{"compound": "FeCu4Pd4", "space_group": "I4/mmm", "method": "r²SCAN", "mean density of states in a window of roughly ±0.4 eV centred on EF [states/eV per atom]": 0.467, "spin polarisation in the vicinity of the Fermi level [%]": -38.06, "largest local magnetic moment (spin contribution) [μ_B]": 3.445}
{"compound": "VMo", "space_group": "Pmmn", "method": "PBEsol", "mean density of states in a window of roughly ±0.4 eV centred on EF [states/eV per atom]": 0.845, "Voigt–Reuss–Hill shear modulus [GPa]": 82.71, "modulus of elasticity (Hill average) [GPa]": 222.6, "Poisson's ratio from the Hill-averaged bulk and shear moduli": 0.345}
{"compound": "GaAlNP", "space_group": "P-4m2", "method": "r2SCAN-L", "remark": "doubtful: the average over energy may be far from the value at the Fermi level itself, and can even change the other way", "mean density of states in a window of roughly ±0.4 eV centred on EF [states/eV per atom]": 0.090}
{"compound": "HfCoAl5", "space_group": "P4/mmm", "system": "Va_{Al}⁰ center (11-fold site), cell size N_atoms = 28", "method": "vdW-DF-cx", "mean density of states in a window of roughly ±0.4 eV centred on EF [states/eV per atom]": 0.354}
{"compound": "Co3BSn", "space_group": "Pm-3m", "system": "Va_{Sn}⁰ center, cell size N_atoms = 35", "method": "r²SCAN", "mean density of states in a window of roughly ±0.4 eV centred on EF [states/eV per atom]": 0.507, "spin polarisation in the vicinity of the Fermi level [%]": -16.49, "total magnetic moment per cell [μ_B]": 17.82, "largest local magnetic moment (spin contribution) [μ_B]": 1.028}
{"compound": "Pt8CuAg3", "space_group": "P-4m2", "method": "PBEsol", "remark": "doubtful", "mean density of states in a window of roughly ±0.4 eV centred on EF [states/eV per atom]": 0.411}
{"compound": "YZr2Ni9", "space_group": "P4/mmm", "system": "Va_{Ni}⁰ center (site 4 of 4), cell size N_atoms = 48", "method": "r²SCAN", "remark": "doubtful", "mean density of states in a window of roughly ±0.4 eV centred on EF [states/eV per atom]": 0.423}
{"compound": "VCrRh10", "space_group": "Cm", "method": "PBEsol", "mean density of states in a window of roughly ±0.4 eV centred on EF [states/eV per atom]": 1.126, "mixing enthalpy with respect to P-62m CrRh5 and P-62m VRh5 [meV per atom]": -2.020}
{"compound": "Hf2TiS2Se4", "space_group": "P-3m1", "method": "rev-vdW-DF2", "mean density of states in a window of roughly ±0.4 eV centred on EF [states/eV per atom]": 0.287}
{"compound": "Ag3Al5", "space_group": "P4mm", "system": "Va_{Ag}⁰ center (site 3 of 3), cell size N_atoms = 32", "method": "mTASK", "mean density of states in a window of roughly ±0.4 eV centred on EF [states/eV per atom]": 0.266}
{"compound": "V3Pd2", "space_group": "I4/mmm", "system": "W_{V} center (13-fold site), 1 in every 15 substituted", "method": "r2SCAN-L", "mean density of states in a window of roughly ±0.4 eV centred on EF [states/eV per atom]": 0.888}
{"compound": "PbTe3", "space_group": "P4/nmm", "system": "Bi substituting for Pb, 1 in 8", "method": "r²SCAN", "mean density of states in a window of roughly ±0.4 eV centred on EF [states/eV per atom]": 0.425}
{"compound": "Cu13Zn3", "space_group": "P-6m2", "system": "Mg substituting for Zn (site 2 of 2), 1 in 9", "method": "r2SCAN+SOC", "mean density of states in a window of roughly ±0.4 eV centred on EF [states/eV per atom]": 0.275}
{"compound": "ordered YTe0.5Se0.5", "space_group": "P63/mmc", "system": "S_{Se} center, 1 in every 8 substituted", "method": "HISS", "mean density of states in a window of roughly ±0.4 eV centred on EF [states/eV per atom]": 0.276}
{"compound": "Ti2C", "space_group": "P-3m1", "method": "rMS-RPBEl", "mean density of states in a window of roughly ±0.4 eV centred on EF [states/eV per atom]": 0.801}
{"compound": "Ir4Ni5", "space_group": "I4/mmm", "system": "Va_{Ir}⁰ center, cell size N_atoms = 27", "method": "MS1", "mean density of states in a window of roughly ±0.4 eV centred on EF [states/eV per atom]": 1.345}
{"compound": "Ir3RhSn2", "space_group": "Pmn21", "method": "HSEsol+SOC", "mean density of states in a window of roughly ±0.4 eV centred on EF [states/eV per atom]": 0.408}
{"compound": "Y5AgZn2", "space_group": "Fmmm", "system": "Zn_{Ag}⁰ center, cell size N_atoms = 32", "method": "BEEF-vdW", "mean density of states in a window of roughly ±0.4 eV centred on EF [states/eV per atom]": 1.206}
{"compound": "NbVMo2B4", "space_group": "Amm2", "system": "Ga substituting for B (site 1 of 3), 1 in 12", "method": "PBEsol", "mean density of states in a window of roughly ±0.4 eV centred on EF [states/eV per atom]": 0.437}
{"compound": "BaAg2Sn2", "space_group": "I4/mmm", "method": "rev-vdW-DF2", "mean density of states in a window of roughly ±0.4 eV centred on EF [states/eV per atom]": 0.395}
{"compound": "LaIr2Zn2B", "space_group": "P4/mmm", "method": "PBEsol", "mean density of states in a window of roughly ±0.4 eV centred on EF [states/eV per atom]": 0.297}
{"compound": "HfZrMoZn", "space_group": "P4mm", "system": "Nb substituting for Zr, 1 in 8", "method": "r²SCAN", "mean density of states in a window of roughly ±0.4 eV centred on EF [states/eV per atom]": 0.803}
{"compound": "Ba6PtSb2", "space_group": "P31m", "system": "Ge_{Sb} center, 1 in every 6 substituted", "method": "r2SCAN+SOC", "mean density of states in a window of roughly ±0.4 eV centred on EF [states/eV per atom]": 0.798}
{"compound": "HfTi4NbN6", "space_group": "P3m1", "system": "Hf_{Ti}⁰ center (site 1 of 4), cell size N_atoms = 48", "method": "PBEsol", "mean density of states in a window of roughly ±0.4 eV centred on EF [states/eV per atom]": 0.401}
{"compound": "Nb15Ru", "space_group": "Pm-3m", "system": "neutral Nb vacancy (site 1 of 4), 32-atom cell", "method": "r2SCAN+D3(BJ)", "mean density of states in a window of roughly ±0.4 eV centred on EF [states/eV per atom]": 1.131}
{"compound": "Y5NiPb3", "space_group": "P63/mcm", "method": "r²SCAN", "mean density of states in a window of roughly ±0.4 eV centred on EF [states/eV per atom]": 0.651}
{"compound": "SrMg11Ni", "space_group": "C2/m", "system": "neutral Mg-on-Ni antisite, 52-atom cell", "method": "MS0", "mean density of states in a window of roughly ±0.4 eV centred on EF [states/eV per atom]": 0.506}
{"compound": "Ba2SrAu", "space_group": "P4/mmm", "system": "Ca_{Ba} center, 1 in every 16 substituted", "method": "PBEsol", "mean density of states in a window of roughly ±0.4 eV centred on EF [states/eV per atom]": 1.014}
{"compound": "τ-manganese aluminum", "space_group": "P4/mmm", "system": "Au_{Mn} center, 1 in every 16 substituted", "method": "r²SCAN", "mean density of states in a window of roughly ±0.4 eV centred on EF [states/eV per atom]": 0.518, "spin polarisation in the vicinity of the Fermi level [%]": -34.41, "largest local magnetic moment (spin contribution) [μ_B]": 3.016}
{"compound": "La6SiP2S3", "space_group": "C2/m", "system": "Si_{P}⁰ center, cell size N_atoms = 36", "method": "vdW-DF3-opt2", "mean density of states in a window of roughly ±0.4 eV centred on EF [states/eV per atom]": 0.324}
{"compound": "Ca2MnAlO5", "space_group": "Ima2", "method": "r²SCAN", "mean density of states in a window of roughly ±0.4 eV centred on EF [states/eV per atom]": 0.072, "spin polarisation in the vicinity of the Fermi level [%]": 100, "largest local magnetic moment (spin contribution) [μ_B]": 3.472}
{"compound": "SrRhGa3", "space_group": "I4mm", "system": "Va_{Rh}⁰ center, cell size N_atoms = 25", "method": "LDA", "mean density of states in a window of roughly ±0.4 eV centred on EF [states/eV per atom]": 0.529}